Simulation summary

With r²SCAN, we obtain for a (10-10)-oriented surface of Y$_3$Cu$_2$In$_3$ (P-62m, no. 189) (d$_{slab}$ = 6.5 Å) (remark: doubtful) an electronic DOS in a window of about ±0.2 eV centered on the Fermi energy of 1.008 states/eV per atom.